rhombohedral Cd2RbBO3Br2 (No. 155) by HISS -> theoretical electronic band gap 4.94 eV
rhombohedral Ag2Sc2C (No. 166) by HSE06 -> theoretical electronic band gap 0.00 eV
CsRbInGaO4 (I-4) by HSE06 -> theoretical electronic band gap 3.91 eV
Na2CoSnO4 (P2/m) by PBEsol+DMFT -> theoretical electronic band gap 2.42 eV
rhombohedral Mn2SrBa2O8 (No. 166) by optB88-vdW -> theoretical electronic band gap 1.08 eV
monoclinic NiMo (No. 11) by mBEEF -> theoretical electronic band gap 0.00 eV
ScPt8 (I4/mmm) by r²SCAN-L -> theoretical electronic band gap 0.00 eV
orthorhombic MgAgSr2 (No. 38), at the lattice parameters of Sr2AgZn by r²SCAN+D3(BJ) -> theoretical electronic band gap 0.00 eV
monoclinic Ru3NiZn2Ca4 (No. 8) by HISS -> theoretical electronic band gap 0.00 eV
cubic Ga4As3Bi (No. 215) by HSE06 -> theoretical electronic band gap 0.28 eV
hexagonal Zn3Cu2Ca (No. 191) by PBEsol -> theoretical electronic band gap 0.00 eV
tetragonal TiMn2Mg2 (No. 139) by mBEEF (remark: doubtful) -> theoretical electronic band gap 0.00 eV